crystal  space group  case  theory  remark  formation energy [eV]
Al₅PAs₄  #160  neutral P interstitial (Pᵢ), 30-atom cell, from the pure elements  DFT (PBEsol)  doubtful: it includes the strain energy of another functional's geometry  2.28